Simulation summary

## bare CoSi2(111), ending in a Si-Co-Si trilayer, O atom (bonded to 2 Si of the surface) of adsorbed atomic O, coverage 0.91 per nm²
PBEsol ΔSCF on r2SCAN+rVV10 geometries results
remark: not checked against measurements; a bond of the surface opens
O 1s CLS relative to O coordinated to 2 H in an isolated H2O molecule, with the pre-adsorption surface work function added: -4.20 eV

## clean W(110) surface, O atom (in C6H15O3Si; bonded to C and Si) of reacted Si(OEt)4 (split into C6H15O3Si (on W) and C2H5O (on W)), coverage 0.88 per nm²
RPBE ΔSCF on r2SCAN+rVV10 geometries results
remark: not checked against measurements; other products may be lower
core-level O 1s binding-energy shift (relative to O bonded to C and Si in gaseous Si(OEt)4, after adding the adsorbate-free surface's work function): -0.89 eV

## Ru(0001), with a quarter layer of O in hcp hollows (2×2), O atom (in C5CrO5; bonded to C, and to Ru of the surface; one of 2 alike) of reacted Cr(CO)6 (split into C5CrO5 (on Ru) and CO (on Ru)), coverage 0.99 per nm²
PBEsol ΔSCF on r2SCAN+rVV10 geometries results
remark: not checked against measurements; other products may be lower
BE(O 1s) + Φ(adsorbate-free surface) − BE(O 1s, O bonded to C in Cr(CO)6 gas): -3.19 eV

## amorphous multicomponent oxide with In, Ga and Zn cations in a mole ratio of 2:1:1, O atom (neighbours Zn at 1.82 Å (which has 3 O), In at 2.11 Å (6 O), In at 2.21 Å (5 O), In at 2.36 Å (5 O); 2.58 Å from the defect) at an O vacancy holding two H (charge 0; as two H on metals; the missing O was bonded to 3 In and 1 Zn; nearest metals In at 2.0 Å, In at 2.2 Å, In at 2.3 Å, Zn at 3.1 Å and Ga at 3.6 Å)
HSE06 ΔSCF on r2SCAN geometries results
remark: not checked against measurements; a learned potential made the glass
O 1s XPS binding energy shift vs. the mean over O atoms in the defect-free film: 0.34 eV

## amorphous ZrO2 on amorphous Al2O3, O atom (bonded to 2 Al at 1.75 to 1.81 Å and 1 Zr at 2.11 Å; 2.2 Å from the defect's centre; 1.2 Å into the amorphous Al2O3 from the interface) at interstitial H (charge -1; 0.1 Å into the amorphous Al2O3 from the interface) in a stack
r2SCAN ΔSCF on HSE06 geometries results
remark: atoms' shifts narrowly missed their lab check; one small model of the interface; includes this model's interface dipole
ΔBE(O 1s) vs. the interior mean of defect-free amorphous ZrO2: 0.18 eV

## ordered Hf0.5Zr0.5O2 (Pc, monoclinic), V(Hf)-F(O), polar orthorhombic phase, Hf and Zr in alternate (001) planes, charge -3, on the O site with 2 Hf at 2.04 to 2.13 Å and 1 Zr at 2.17 Å, atom: O with 2 Zr at 2.04 to 2.16 Å and 1 Hf at 2.06 Å, 2.4 Å from the defect
r2SCAN ΔSCF results
remark: such values missed their lab check
O 1s core-level shift relative to the same site in the perfect crystal: -1.16 eV
O 1s core-level shift with respect to the site-averaged pristine bulk value: -0.94 eV
initial-state contribution to the O 1s core-level shift relative to the same site in the perfect crystal: -1.12 eV
final-state contribution to the O 1s core-level shift relative to the same site in the perfect crystal: -0.04 eV

## m-phase HfO2(001) on an amorphous SiO2 layer, O atom (bonded to 2 Si at 1.64 to 1.65 Å and 1 Hf at 2.48 Å; 1.7 Å from the defect's centre; 0.7 Å into the amorphous SiO2 from the interface) at an O vacancy (charge +2; 0.2 Å into the monoclinic HfO2 from the interface) in a stack
PBEsol ΔSCF on HSE06 geometries results
remark: atoms' shifts narrowly missed their lab check; one small model of the interface; includes a wider rearrangement of the stack; atoms move off their sites; the defect has rebonded away from its first site; not converged with the cell's size
O 1s core-level shift (CLS) referenced to the same atom in the defect-free cell: 1.86 eV
initial-state O 1s binding energy shift relative to the same atom in the defect-free structure: 1.40 eV
final-state term of ΔEB(O 1s) relative to the same atom in the defect-free model: 0.46 eV

## (110) surface of molybdenum with a 2×1 superstructure of oxygen in threefold hollows at half-monolayer coverage, O atom (bonded to C and Hf, and to 2 Mo of the surface) of intact adsorbed Hf(OMe)4, coverage 0.89 per nm²
r2SCAN ΔSCF on r2SCAN+rVV10 geometries results
remark: not checked against measurements
core-level O 1s binding-energy shift (relative to O bonded to C and Hf in gaseous Hf(OMe)4, after adding the adsorbate-free surface's work function): -0.33 eV
initial-state part of the O 1s shift (relative to O bonded to C and Hf in gaseous Hf(OMe)4, after adding the adsorbate-free surface's work function): 2.30 eV
final-state (screening) part of the O 1s shift (relative to O bonded to C and Hf in gaseous Hf(OMe)4, after adding the adsorbate-free surface's work function): -2.63 eV

## underdense amorphous InGaZnO4 of density 5.53 g/cm³, O atom (neighbours Ga at 1.86 Å (which has 4 O), Zn at 1.93 Å (4 O), In at 2.05 Å (5 O)), defect-free, quenched sample 3
r2SCAN ΔSCF results
remark: not checked against measurements; a learned potential made the glass
O 1s XPS binding energy shift vs. the mean over O atoms in the defect-free film: -0.13 eV

## amorphous multicomponent oxide with In, Ga and Zn cations in a mole ratio of 5:1:6, hydroxyl's O at an O vacancy holding two H (charge +2)
LAK ΔSCF on r2SCAN geometries results
remark: a learned potential made the glass; without the cell's charged background, about 0.2 eV higher per unit of positive charge; some sites include a lasting rearrangement of the glass
O 1s ⟨ΔEb⟩ over 4 sites (zero at the mean O binding energy of the film without defects): 1.50 eV
lowest O 1s core-level shift among 4 sites, relative to the mean O 1s binding energy of the defect-free film: 1.00 eV
O 1s binding energy minus its mean over O atoms in the defect-free film, highest of 4 sites: 1.86 eV

## amorphous multicomponent oxide with In, Ga and Zn cations in a mole ratio of 3:1:2, O atom (neighbours Zn at 1.95 Å (which has 5 O), In at 2.05 Å (5 O), In at 2.05 Å (5 O); 2.61 Å from the defect) at an O vacancy holding one H (charge +1; as H on metal; the missing O was bonded to 3 In; nearest metals In at 2.0 Å, In at 2.3 Å, In at 2.5 Å, Zn at 3.6 Å and In at 3.7 Å)
r2SCAN ΔSCF results
remark: not checked against measurements; a learned potential made the glass; without the cell's charged background, about 0.2 eV higher per unit of positive charge
O 1s XPS binding energy shift vs. the mean over O atoms in the defect-free film: -0.83 eV

## α-aluminum oxide, As(O), charge +1, atom: O with 3 Al at 1.87 to 2.16 Å and 1 As at 1.98 Å, 2.0 Å from the defect
HSE06 ΔSCF on r2SCAN geometries results
remark: such values missed their lab check
binding-energy shift of the O 1s photoemission peak from its position in the defect-free material: 0.68 eV

## amorphous In-Ga-Zn oxide (In:Ga:Zn = 1:1:2), O atom (of a hydroxyl; neighbours Zn at 2.03 Å (which has 4 O), Zn at 2.17 Å (3 O), In at 2.22 Å (6 O); H at 0.971 Å; 0.97 Å from the defect) at interstitial H (charge -1; as a hydroxyl; nearest metals Zn at 2.3 Å, Zn at 2.4 Å, In at 2.5 Å, Zn at 2.8 Å and Zn at 3.1 Å)
r2SCAN ΔSCF results
remark: a learned potential made the glass; metals trap two of the electrons, and in HSE06 such forms are almost never as stable as charge +1; without the cell's charged background, about 0.2 eV higher per unit of positive charge
O 1s XPS binding energy shift vs. the mean over O atoms in the defect-free film: 1.05 eV

## amorphous multicomponent oxide with In, Ga and Zn cations in a mole ratio of 1:3:6, O atom (neighbours Ga at 1.82 Å (which has 4 O), Zn at 1.97 Å (5 O), In at 2.03 Å (6 O)), defect-free, quenched sample 4
HSE06 ΔSCF on r2SCAN geometries results
remark: not checked against measurements; a learned potential made the glass
O 1s XPS binding energy shift vs. the mean over O atoms in the defect-free film: -0.24 eV

## 4H-SiC(0001) surface with each topmost Si atom capped by one H atom, O atom (in H2O, which has no bond to the surface; bonded to 2 H; accepting an H bond from O) of reacted H2O2 (split into OH (with H from the slab, on Si) and H2O (with no bond to the surface)), coverage 1.02 per nm²
r2SCAN ΔSCF on r2SCAN+rVV10 geometries results
remark: not checked against measurements; other products may be lower
O 1s core-electron binding energy shift (ΔCEBE) from the O with bonded neighbours H and O in H2O2 vapour: -1.59 eV
initial-state part of the O 1s shift (relative to O bonded to H and O in gaseous H2O2): -0.42 eV
final-state (screening) part of the O 1s shift (relative to O bonded to H and O in gaseous H2O2): -1.17 eV

## HfO2/SiO2 gate stack on Si0.75Ge0.25(001) biaxially strained to Si, O atom (bonded to 2 Si at 1.61 to 1.69 Å with an angle of 157°; 1.7 Å from the defect's centre; 0.1 Å into the amorphous SiO2 from the Si0.75Ge0.25/SiO2 interface at the channel's lower face) at a Si dangling bond (backed by two Ge and one O) (charge -1; at the Si0.75Ge0.25/SiO2 interface at the channel's lower face) in a stack
r2SCAN ΔSCF on HSE06 geometries results
remark: atoms' shifts narrowly missed their lab check; one small model of the interface; the alloy is an ordered stand-in
O 1s XPS chemical shift from the mean line inside the amorphous SiO2 on the top face of the channel in the defect-free stack: -2.16 eV

## Si(001) with an overlayer of SiO2 (model 3), O atom (bonded to 2 Si at 1.60 Å with an angle of 156°; 2.9 Å from the defect's centre; 4.6 Å into the amorphous SiO2 from the interface) at an O dangling bond (backed by one Si) with F in place of the O (charge 0; 5.4 Å into the amorphous SiO2 from the interface) in a stack
r2SCAN ΔSCF on HSE06 geometries results
remark: atoms' shifts narrowly missed their lab check; one small model of the interface
O 1s core-level shift (CLS) referenced to the same atom in the defect-free cell: -0.37 eV

## orthorhombic Hf0.5Zr0.5O2 slab between the (111) surfaces of two TiN electrodes, with a further 5.6 O atoms per square nanometre, O atom (bonded to 2 Zr at 2.10 to 2.43 Å and 2 Hf at 2.13 to 2.33 Å; 4.0 Å into the orthorhombic Hf0.5Zr0.5O2 from the electrode's outer plane that the polarization points away from) in a stack
LAK ΔSCF on r2SCAN geometries results
remark: atoms' shifts narrowly missed their lab check; one small model of the interface; the oxide has a head-to-head domain wall; the shift's zero is unsure by a few tenths of an eV
O 1s core-level shift relative to the mean binding energy in orthorhombic Hf0.5Zr0.5O2 3 to 5.5 Å from the metal: -0.17 eV

## non-crystalline Al2O3 on (11-20)-oriented ZnO, O atom (bonded to 3 Al at 1.82 to 1.89 Å; 1.9 Å into the amorphous Al2O3 from the interface) in a stack
HSE06 ΔSCF results
remark: atoms' shifts narrowly missed their lab check; one small model of the interface; includes this model's interface dipole
core-level shift (CLS) of O 1s from its mean binding energy at interior sites of the ZnO: 0.48 eV

## amorphous multicomponent oxide with In, Ga and Zn cations in a mole ratio of 3:2:1, O atom (neighbours In at 2.09 Å (which has 5 O), In at 2.17 Å (6 O), In at 2.28 Å (6 O), In at 2.42 Å (6 O)), defect-free, quenched sample 1
LAK ΔSCF on r2SCAN geometries results
remark: not checked against measurements; a learned potential made the glass
O 1s XPS binding energy shift vs. the mean over O atoms in the defect-free film: -0.56 eV

## amorphous HfO2 capacitor with TiN(001) electrodes and 5.2 excess O atoms per nm², O atom (bonded to 1 Ti at 1.87 Å and 2 Hf at 2.18 to 2.20 Å; 2.8 Å from the defect's centre; 2.1 Å into the amorphous HfO2 from the electrode's outer plane) at Cl on N's site (in the electrode's outer plane) in a stack
r2SCAN ΔSCF results
remark: atoms' shifts narrowly missed their lab check; one small model of the interface; the stack has a lower, rebuilt form; includes a wider rearrangement of the stack; atoms move off their sites; the shift's zero is unsure by a few tenths of an eV
O 1s core-level shift (CLS) referenced to the average binding energy 3 to 5.5 Å from the metal in amorphous HfO2 with the defect absent: 0.17 eV

## beta-gallium(III) oxide, V(O)-S(O), charge 0, on the O site with 3 Ga at 1.84 to 1.94 Å, atom: O with 3 Ga at 1.84 to 1.96 Å, 2.8 Å from the defect
r2SCAN ΔSCF results
remark: such values missed their lab check
O 1s core-level shift relative to the same site in the perfect crystal: 0.17 eV
O 1s core-level shift with respect to the site-averaged pristine bulk value: -0.06 eV
initial-state contribution to the O 1s core-level shift relative to the same site in the perfect crystal: 0.30 eV
final-state contribution to the O 1s core-level shift relative to the same site in the perfect crystal: -0.13 eV

## bare RuAl(110), O atom (bonded to Al and 2 Ru of the surface; one of 3 alike) of reacted O3 (split into 3 × O (on Al and Ru)), coverage 1.00 per nm²
PBEsol ΔSCF on r2SCAN+rVV10 geometries results
remark: not checked against measurements; other products may be lower
O 1s BE shift vs. O bound to O in O3(g), with the adsorbate-free surface's work function added: -6.98 eV

## amorphous InZnO_x (In/Zn = 1/3), O atom (neighbours Zn at 1.91 Å (which has 5 O), Zn at 1.99 Å (4 O), Zn at 2.05 Å (4 O), In at 2.11 Å (5 O)), defect-free, quenched sample 4
LAK ΔSCF on r2SCAN geometries results
remark: not checked against measurements; a learned potential made the glass
O 1s XPS binding energy shift vs. the mean over O atoms in the defect-free film: -0.12 eV